Q: What does DFT-LDA give for the polar Pca2₁ phase of Hf0.5Zr0.5O2 with 6.25 cat.% Ti ((001) film at -3% biaxial strain, one quasi-random Hf15Zr15Ti2O64 cell, single domain, axis 1 the long one and 3 along the polarization as counted from fluorite) (remark: not checked against measurements; functionals disagree widely)?
A: The e33 piezoelectric coefficient is -0.61 C m⁻².

Task: estimate the DFT (r2SCAN) result for the complex formed by a B dopant on a Ga site and a Ga vacancy (B(Ga)–V(Ga)) in wurtzite GaN in P63mc (net spin 2 μB at charge +1 and 3 μB at charge 0) (remark: the same atoms are lower as another defect; may be a broken-symmetry spin state; the spin is unsure; such values missed their lab check).
Answer: ΔE_rel at q = +1, initial geometry q = 0 0.30 eV, S (q = +1, from the q = 0 geometry) 6.9, accepting-mode phonon energy ħΩ for charge state +1, along the +1/0 configuration coordinate 30 meV, ΔE_rel at q = 0, initial geometry q = +1 0.31 eV, S (q = 0, from the q = +1 geometry) 7.1 and accepting-mode phonon energy ħΩ for charge state 0, along the +1/0 configuration coordinate 31 meV

Q: What does PBEsol on r2SCAN+rVV10 geometries give for a freestanding (001)-oriented Hf0.5Zr0.5O2 thin film 6 cation layers thick, cut from the ferroelectric orthorhombic Pca2_1 phase (polar axis c, Hf and Zr in alternate planes, 1×2 cell, with 2 × (OH⁻ added on the positive face and H⁺ added on the negative face), doped with 1 La for Hf and 1 interstitial H per 53 Å² cell, dopants in the outermost cation layer at the polarization's negative face) (remark: the same calculation in r2SCAN+rVV10 missed its lab check; includes a lasting rearrangement of the host with the dopants in the middle)?
A: The ΔE_seg referenced to the film's central layers (negative if exothermic) is -1.871 eV per La.

Q: What does rev-vdW-DF2 give for OCHNCHC(O)O/Cu(111)?
A: The d_C–C of the adsorbed species is 1.48 angstrom.

Task: estimate the transition-state theory on r2SCAN+rVV10 result for bis(ethylbenzene)molybdenum adsorbed on a full inhibitor layer of 3-hexyne (bound by hexyne → C6H9* + ½ H2; 3.3 per nm²), less one molecule per cell, on bare Mo(110) (1.54 nm² cell) (remark: not checked against measurements; a structure isn't fully relaxed; with estimated vibrations).
Answer: activation energy of non-dissociative desorption at 250 °C (Arrhenius) 0.73 eV, log10 A (s⁻¹), molecular desorption, 250 °C 18.4, log10 of the rate constant for non-dissociative desorption in s⁻¹ at 150 °C 9.7, log10 of the rate constant for non-dissociative desorption in s⁻¹ at 250 °C 11.4 and log10 of the rate constant for non-dissociative desorption in s⁻¹ at 350 °C 12.5

Task: estimate the hybrid DFT (HSE06) result for the N interstitial (N(i)) in diamond cubic Si (charge +1) (remark: from a small supercell, whose images affect the defect strongly).
Answer: nearest-neighbor N–Si distance 1.69 angstrom, radial force constant of the shortest N–Si pair 24.0 eV/Å², interatomic distance r(N–Si) to the 2nd through 3rd closest Si atoms 1.78 angstrom and N–Si stretching force constant for the 2nd to 3rd nearest Si atoms 12.7 eV/Å²

Task: estimate the r2SCAN+rVV10 result for one Ne atom in glassy SiO2 (at one cell's bottleneck, in a ring of 7 Si and 7 O atoms, centred 2.26 Å from the nearest atom of the undisturbed glass, closest contact Ne to O 2.43 Å, at the transition state) (remark: a learned potential made the glass).
Answer: Ne Bader charge -0.03 e, largest single-atom displacement of the glass network 0.19 angstrom and glass strain energy 0.10 eV

Task: estimate the r2SCAN+rVV10 result for a 4-layer WS2 van der Waals homostructure in AbA-CaC-AcA-CaC registry (sites lettered from the bottom, anions in capitals) (remark: not checked against measurements).
Answer: Ev(Γ) vs. top-surface vacuum level -5.350 eV, share of the VBM partial charge density in layer 1 from the bottom 14 %, share of the VBM partial charge density in layer 2 from the bottom 42 %, share of the VBM partial charge density in layer 3 from the bottom 35 %, share of the VBM partial charge density in layer 4 from the bottom 8 % and EC − E_vac,top at 0.53 of the Γ→K path -4.066 eV

Task: estimate the DFT (r2SCAN) result for W in Im-3m (in tension along [100], other stresses relaxed).
Answer: transverse strain perpendicular to the loading direction and to [010] at 1% tensile strain -0.3 %, transverse strain perpendicular to the loading direction and to [010] at 2.5% tensile strain -0.7 %, transverse strain perpendicular to the loading direction and to [010] at 5% tensile strain -1.3 %, transverse strain perpendicular to the loading direction and to [010] at 7.5% tensile strain -2.0 %, transverse strain perpendicular to the loading direction and to [010] at 10% tensile strain -2.7 % and transverse strain perpendicular to the loading direction and to [010] at 12.5% tensile strain -3.6 %

Q: What does RPBE//rev-vdW-DF2 give for cyclo[CH2CH2CH2CH2CH2CH2CHCH] adsorbed on Si-terminated PtSi(011) (axes b < a < c) (remark: the same calculation in rev-vdW-DF2 missed its lab check)?
A: The energy of adsorption (negative = exothermic) is -0.93 eV and the reaction energy of formation from gaseous CH4 and gaseous H2 is 7.14 eV.

Task: estimate the ωB97M-V//ωB97X-D3(BJ) result for the gas-phase dissociation NiH(dmap)⁺ → Ni(dmap) + H⁺ (dmap: 1-dimethylamino-2-propoxo) (remark: not checked against measurements).
Answer: 0 K dissociation energy 8.27 eV

Q: What does r2SCAN+rVV10 give for the in-plane V_S–V_S complex in freestanding single-layer 2H-MoS2 (remark: not checked against measurements)?
A: The binding energy for neutral defects (energy released on pairing) is 0.06 eV.